Calculated properties

InGaZnO₄ in the amorphous state, O atom (neighbours Ga at 1.85 Å (which has 4 O), Zn at 2.04 Å (5 O), In at 2.22 Å (5 O), Zn at 2.37 Å (5 O); 3.62 Å from the defect) at an O vacancy holding one H (charge -1; as H on metal; the missing O was bonded to 3 In and 1 Zn; nearest metals Zn at 1.7 Å, In at 2.0 Å, In at 2.3 Å, In at 2.3 Å and Zn at 3.0 Å); r2SCAN ΔSCF (remark: not checked against measurements; a learned potential made the glass; it may ionize in a larger cell; metals trap two of the electrons, and in HSE06 such forms are almost never as stable as charge +1; without the cell's charged background, about 0.2 eV higher per unit of positive charge); oxygen 1s core-level binding energy minus its mean value in the film without defects: -0.57 eV